{"compound": "amorphous InGaZnO4 (cooled at 270 K/ps)", "system": "O atom (bonded to 2 In and 1 Ga; 1.85 Å from the defect) at an O vacancy holding two H (charge +2; as one H on metal and a hydroxyl; the missing O was bonded to 2 In and 2 Ga; nearest metals Ga at 1.8 Å, In at 2.0 Å, Ga at 2.4 Å, In at 2.6 Å and In at 3.7 Å)", "method": "HSE06 on r²SCAN geometries", "remark": "such values missed their lab check; a learned potential made the glass", "quadrupole coupling C_Q of ¹⁷O [MHz]": 3.75}
{"compound": "amorphous GaZnO_x (Ga/Zn = 1/2)", "system": "O atom (bonded to 4 Zn; to 3 Zn without the defect; 3.29 Å from the defect) at an O vacancy holding one H (charge -1; as H on metal; the missing O was bonded to 4 Zn; nearest metals Zn at 1.6 Å, Zn at 1.8 Å, Zn at 1.9 Å, Zn at 2.1 Å and Zn at 2.9 Å)", "method": "HSE06 on r²SCAN geometries", "remark": "such values missed their lab check; a learned potential made the glass; it may ionize in a larger cell; metals trap two of the electrons, and in HSE06 such forms are almost never as stable as charge +1", "quadrupole coupling C_Q of ¹⁷O [MHz]": -2.70}
{"compound": "amorphous InGaO_x (In/Ga = 3/1)", "system": "O atom (of a hydroxyl; neighbours Ga at 1.86 Å (which has 4 O), In at 2.19 Å (6 O); H at 0.992 Å; 0.99 Å from the defect) at an O vacancy holding two H (charge +2; as one H on metal and a hydroxyl; the missing O was bonded to 1 In and 2 Ga; nearest metals Ga at 1.7 Å, Ga at 2.2 Å, In at 2.4 Å, In at 3.2 Å and Ga at 3.4 Å)", "method": "r2SCAN", "remark": "such values missed their lab check; a learned potential made the glass; includes a lasting rearrangement of the glass; the sign means little, as η is near 1", "quadrupole coupling C_Q of ¹⁷O [MHz]": 5.32, "field-gradient asymmetry η": 0.80}
{"compound": "amorphous oxide with a metal composition of In:Ga:Zn = 5:1:6", "system": "O atom (bonded to 1 Ga and 2 Zn; 1.99 Å from the defect) at interstitial H (charge +1; as a hydroxyl; nearest metals Zn at 2.6 Å, Ga at 2.7 Å, Zn at 2.8 Å, Zn at 2.8 Å and In at 2.9 Å)", "method": "r2SCAN", "remark": "such values missed their lab check; a learned potential made the glass", "quadrupole coupling C_Q of ¹⁷O [MHz]": -2.59, "field-gradient asymmetry η": 0.86}
{"compound": "amorphous In-Ga-Zn oxide (In:Ga:Zn = 2:1:1)", "system": "O atom (bonded to 2 In and 2 Zn at 1.97 to 2.17 Å), defect-free, quenched sample 7", "method": "HSE06 on r²SCAN geometries", "remark": "such values missed their lab check; a learned potential made the glass", "quadrupole coupling C_Q of ¹⁷O [MHz]": -2.11}
{"compound": "am-In2O3", "system": "O atom (bonded to 4 In; 3.45 Å from the defect) at an O vacancy (charge 0; the missing O was bonded to 3 In; nearest metals In at 1.8 Å, In at 1.8 Å, In at 2.5 Å, In at 3.4 Å and In at 3.7 Å)", "method": "r2SCAN", "remark": "such values missed their lab check; a learned potential made the glass; the sign means little, as η is near 1", "quadrupole coupling C_Q of ¹⁷O [MHz]": -2.45, "field-gradient asymmetry η": 0.91}
{"compound": "amorphous InGaO_x (In/Ga = 1/1)", "system": "O atom (bonded to 1 In and 2 Ga; 3.98 Å from the defect) at an O vacancy holding one H (charge +1; as H on metal; the missing O was bonded to 3 In; nearest metals In at 2.0 Å, In at 2.1 Å, In at 2.5 Å, Ga at 3.2 Å and In at 3.5 Å)", "method": "LAK on r²SCAN geometries", "remark": "such values missed their lab check; a learned potential made the glass", "quadrupole coupling C_Q of ¹⁷O [MHz]": 5.92}
{"compound": "amorphous oxide with a metal composition of In:Ga:Zn = 4:2:3", "system": "O atom (bonded to 1 In, 1 Ga and 2 Zn; 3.24 Å from the defect) at an O vacancy (charge 0; the missing O was bonded to 1 In, 1 Ga and 1 Zn; nearest metals In at 1.4 Å, Zn at 1.9 Å, Zn at 2.7 Å, Ga at 3.1 Å and In at 3.4 Å)", "method": "LAK on r²SCAN geometries", "remark": "such values missed their lab check; a learned potential made the glass", "quadrupole coupling C_Q of ¹⁷O [MHz]": 1.29}
{"compound": "amorphous oxide with a metal composition of In:Ga:Zn = 1:2:1", "system": "O atom (bonded to 1 Ga and 2 Zn; 3.49 Å from the defect) at an O vacancy (charge 0; the missing O was bonded to 1 In, 2 Ga and 1 Zn; nearest metals Ga at 1.6 Å, In at 1.6 Å, Zn at 1.9 Å, Ga at 3.2 Å and Ga at 3.2 Å)", "method": "r2SCAN", "remark": "such values missed their lab check; a learned potential made the glass; includes a lasting rearrangement of the glass", "quadrupole coupling C_Q of ¹⁷O [MHz]": 4.15, "field-gradient asymmetry η": 0.58}
{"compound": "amorphous InZnO_x (In/Zn = 5/1)", "system": "O atom (bonded to 3 In at 2.05 to 2.17 Å), defect-free, quenched sample 1", "method": "HSE06 on r²SCAN geometries", "remark": "such values missed their lab check; a learned potential made the glass", "quadrupole coupling C_Q of ¹⁷O [MHz]": -4.87}
{"compound": "amorphous oxide with a metal composition of In:Ga:Zn = 4:1:1", "system": "O atom (bonded to 3 In and 1 Zn; 3.04 Å from the defect) at interstitial H (charge +1; as a hydroxyl; nearest metals Zn at 2.3 Å, In at 2.6 Å, Ga at 2.7 Å, In at 2.7 Å and In at 2.9 Å)", "method": "r2SCAN", "remark": "such values missed their lab check; a learned potential made the glass; includes a lasting rearrangement of the glass", "quadrupole coupling C_Q of ¹⁷O [MHz]": -1.82, "field-gradient asymmetry η": 0.89}
{"compound": "amorphous oxide with a metal composition of In:Ga:Zn = 10:1:1", "system": "O atom (bonded to 3 In and 1 Zn; 2.83 Å from the defect) at an O vacancy holding one H (charge +1; as H on metal; the missing O was bonded to 4 In; nearest metals In at 2.1 Å, In at 2.2 Å, In at 2.3 Å, In at 2.6 Å and In at 3.5 Å)", "method": "HSE06 on r²SCAN geometries", "remark": "such values missed their lab check; a learned potential made the glass", "quadrupole coupling C_Q of ¹⁷O [MHz]": -2.87}